Simulation summary

L12 TaRh3 in Pm-3m, Pd substituting for Ta, 1 in 8 | DFT-HSE06 | mean density of states in a window of roughly ±0.4 eV centred on EF: 0.498 states/eV per atom
Hf2ZrTaFe8 in P3m1, Y_Hf defect (next to 12 Fe, 3 Hf and 1 Ta), doped with 25% yttrium | DFT-r2SCAN | mean density of states in a window of roughly ±0.4 eV centred on EF: 0.583 states/eV per atom | DOS spin polarization near EF: 6.13 % | net spin magnetization integrated over the cell: 30.07 μ_B | highest spin moment of any atom: 2.596 μ_B
Sr2CaPt6PdB2 in P-1, V_Sr^0 defect, 36-site supercell | DFT-PBEsol | mean density of states in a window of roughly ±0.4 eV centred on EF: 0.302 states/eV per atom
Y6RhTe2 in P31m | r2SCAN+SOC | mean density of states in a window of roughly ±0.4 eV centred on EF: 0.946 states/eV per atom
rock-salt indium(II) selenide in Fm-3m | DFT-r2SCAN | mean density of states in a window of roughly ±0.4 eV centred on EF: 0.411 states/eV per atom
Y2HfPt3Si4 in P-4m2, Hf_i^0 defect, 30-site supercell | DFT-r2SCAN | mean density of states in a window of roughly ±0.4 eV centred on EF: 0.403 states/eV per atom
triiron tetraoxide in Fd-3m, Zr_Fe defect (4-fold site), doped with 4.17% zirconium | DFT-PBEsol (remark: doubtful: the cells may be in different spin or electronic states, so their differences needn't come from the stated change) | mean density of states in a window of roughly ±0.4 eV centred on EF: 0.877 states/eV per atom | DOS spin polarization near EF: -38.01 % | net spin magnetization integrated over the cell: 95.07 μ_B | highest spin moment of any atom: 3.717 μ_B
Y4Rh in I-42d, Co_Rh defect, 1 in every 6 substituted | HISS (remark: doubtful) | mean density of states in a window of roughly ±0.4 eV centred on EF: 0.737 states/eV per atom | DOS spin polarization near EF: 9.75 % | net spin magnetization integrated over the cell: 5.37 μ_B | highest spin moment of any atom: 1.316 μ_B
Hf5NiSb3 in P63/mcm, neutral Ni vacancy, 36-atom cell | DFT-r2SCAN | mean density of states in a window of roughly ±0.4 eV centred on EF: 0.601 states/eV per atom
LaPt3Al2 in P6/mmm, Sn_Al defect, 1 in every 12 substituted | DFT-HSE06 | mean density of states in a window of roughly ±0.4 eV centred on EF: 0.299 states/eV per atom
AuAg2Sn in I-4m2, Pt_Ag defect (site 1 of 2), 1 in every 16 substituted | SG4 | mean density of states in a window of roughly ±0.4 eV centred on EF: 0.238 states/eV per atom
2H-niobium(IV) selenide | v2-sregTM | mean density of states in a window of roughly ±0.4 eV centred on EF: 0.727 states/eV per atom
Cu2GeS3 in Imm2, Mg substituting for Cu, 1 in 10 | DFT-r2SCAN | mean density of states in a window of roughly ±0.4 eV centred on EF: 0.123 states/eV per atom
Zr4S2Se5Te in P3m1, Cl_Te defect, 1 in every 4 substituted | r2SCAN+D3(BJ) | mean density of states in a window of roughly ±0.4 eV centred on EF: 0.228 states/eV per atom
La2Pd in R-3m | SOGGA | mean density of states in a window of roughly ±0.4 eV centred on EF: 1.172 states/eV per atom
Ta4AlSi in P4/mcc, W_Ta defect, 1 in every 16 substituted | MGGAC | mean density of states in a window of roughly ±0.4 eV centred on EF: 0.535 states/eV per atom